First-principles data

- Bi2AlSe2BrCl4 (#2): r²SCAN and r²SCAN+rVV10 static k value 17.4